r2SCAN+rVV10 run on BiMnRhSe4 [Pnma] finished: mass density = 7.38 g/cm³, energy above the convex hull of competing phases = 51 meV per atom, energy of cohesion = 3.80 eV/atom
r2SCAN meta-GGA run on tetragonal Al9P [P4/mmm, tetragonal] finished: E_form = 0.10 eV/atom